HSE06 predicts that the (100) surface of La5PAs4 (Immm) (6.5 Å film) has a calculated band gap of 0.00 eV.

HSE06 gives KY2MnO5 (Immm) (remark: doubtful) a calculated band gap of 1.18 eV.

r²SCAN gives the (100) facet of TiPt5 (Cmmm, no. 65) (slab thickness = 9.7 Å) a calculated band gap of 0.00 eV.

HSE12s predicts that a thin film exposing the (010) face of ZrRuIn (approximately 12 Å in thickness, {001}-oriented with respect to the parent tetragonal axes) has a calculated band gap of 0.00 eV.